Simulation summary

[RPBE] titanium disilicide (space group Cmcm), Co_Si defect, the 4c Si site whose nearest neighbor is Si at 2.51 Å (remark: not checked against measurements): formation energy relative to the most stable Co site in the extreme Ti-rich limit, where a native defect has zero formation energy = 0.00 eV, formation energy relative to the most stable Co site in the extreme Si-rich limit, where a native defect has zero formation energy = 0.67 eV, formation energy relative to the most stable Co site, at the midpoint of the chemical potential range = 0.00 eV